Simulation summary

We ran AM05 on A15 V3Sn and found that its formation energy per atom is -0.1 eV atom⁻¹. Measurements on it find a formation enthalpy of -0.173 eV/atom (cubic, 298 K).
We ran HSE06+D3(BJ) on Hg2 S1 Se3 Te2 (Cm) ((001) in-plane biaxial strain of +0.75%) and found that its volume is 26 Å^3/atom.
We ran vdW-DF-cx on Rb2HgF6 (Fm-3m) and found that its formation energy per atom is -2.0 eV atom⁻¹.
When CrMoSi3C5 (R3m) is calculated with PBEsol, the calculated band-gap energy is 0.0 eV.